crystal, symmetry, theory, calculated band-gap energy [eV], measured
Ca2InGaN2, P4mm, HSE06, 0.00, -
SrNi2TeO6, R3, r²SCAN+U, 2.63, -
SrF4, C2/m, HSE06, 3.76, -
Sb2O5, Pbam, HSE06, 1.15, Sb2O5 (phase not stated): band gap = 3.0 eV (anodic passive film on the metal)